| Crystal | Symmetry | System | Functional | Remark | Result |
|---|---|---|---|---|---|
| Al<sub>3</sub>Co | P-3m1 | neutral Co vacancy (VCo), 36-atom cell, Al-rich | rMS-RPBEl | doubtful: it includes the strain energy of another functional's geometry | formation energy 0.66 eV |
| CaCu<sub>2</sub>Mg<sub>2</sub> | I4/mmm | - | DFT-PBEsol | - | bulk modulus 52 GPa |
| AgPSe | Pnma | - | PET-OMat-S (machine-learned potential) | - | volume 23.4 Å³ per atom |
| AgCu<sub>2</sub>Ni<sub>3</sub>O<sub>6</sub> | C2/m | - | DFT (LDA) | - | density of states within about 0.4 eV of the Fermi level 0.561 states/eV per atom; spin polarisation near the Fermi level 42.64 %; largest spin moment on one atom 0.665 μB |
| (101)-oriented CuGe<sub>2</sub>Hf surface | P4/nmm | 3.5 Å film | DFT-HSE06 | - | density of states within about 0.2 eV of the Fermi level 0.405 states/eV per atom |
| PbAtI | Cm | - | r2SCAN+rVV10 | - | formation energy -0.92 eV per atom |
| (11-20)-oriented Pt<sub>2</sub>RhRu<sub>5</sub> surface | P3m1 | 6.8 Å film | MS0 | - | work function 4.64 eV |
| SiSn | Fmmm | - | DFT-r2SCAN | - | volume 28.5 Å³ per atom |
| (110)-oriented Cu<sub>4</sub>RuY<sub>5</sub> surface | P4/mmm | 4.8 Å film | DFT-HSE06 | - | work function 3.15 eV |
| La4FeRuRh2Ge8 | Cm | - | DFT-r2SCAN | - | density of states within about 0.4 eV of the Fermi level 0.417 states/eV per atom; energy of mixing from La2FeRhGe4 and La2RuRhGe4 in the Amm2 structure -1.862 meV/atom |
| Zr2CoGa3 | P63/mmc | (10-10) surface, 13.5 Å film | DFT-HSE06 | - | work function 3.70 eV |
| GaIn<sub>5</sub>Se<sub>5</sub>Te | P3m1 | Cd replacing Ga (CdGa), 1 in 4 | rVV10 | doubtful | net spin moment of the cell 0.318 μB; largest spin moment on one atom 0.023 μB |
| Hf3NbAl8 | Cm | Zn substituting for Al (site 2 of 4), 1 in 24 | r2SCAN+SOC | doubtful: it includes the strain energy of another functional's geometry | substitution energy -0.24 eV |
| CoRu<sub>3</sub>Si<sub>5</sub>W | P4mm | Fe replacing Ru (FeRu) (next to 1 Co, 4 Ru, 8 Si and 1 W), 1 in 12 | DFT-PBEsol | - | density of states within about 0.4 eV of the Fermi level 0.483 states/eV per atom |
| Ti5Sn | - | (100) film, about 8 Å thick, with Zr for the outermost Ti | DFT-HSE06 | - | density of states within about 0.2 eV of the Fermi level 0.702 states/eV per atom |
| PS<sub>8</sub>V<sub>4</sub> | F-43m | neutral S vacancy (Vac<sub>S</sub>) (4-fold site), 26-atom cell, from the pure elements | DFT (LDA) | doubtful: it includes the strain energy of another functional's geometry | formation energy 2.23 eV |